- Pr3Si2O7Cl3 (P21): r2SCAN C44 47.5 GPa, C55 51.6 GPa, C66 44.3 GPa, C15 -2.3 GPa, C25 3.6 GPa, C35 2.1 GPa
- ScHfGa₃ (Cmcm): r2SCAN C11 118 GPa, C12 67.4 GPa, C13 95.2 GPa, C22 224 GPa, C23 54.8 GPa, C33 197 GPa